DFT results

Pd2GdSiGe (No. 63)
functional: r²SCAN
excess enthalpy over a mechanical mixture of I4/mmm GdPd2Si2 and I4/mmm GdPd2Ge2: -4.151 meV per atom
polycrystalline Poisson's ratio ν (Hill average): 0.327
polycrystalline P-wave velocity: 4.715 km/s
polycrystalline transverse sound velocity: 2.391 km/s
Debye temperature from elastic constants: 305.8 K